With LAK on r²SCAN geometries, we obtain for heavily doped GaAs (F-43m) with 3.12% substitution of As by Si ([Si] = 6.9×10²⁰ cm⁻³) (periodic charge-neutral doping, pristine r2SCAN lattice constants, SOC not included) (remark: not checked against measurements) an energy of the conduction valley at L relative to the band edge (undoped host) of 0.269 eV and a change on doping in the energy of the conduction valley at L relative to the band edge of -0.016 eV.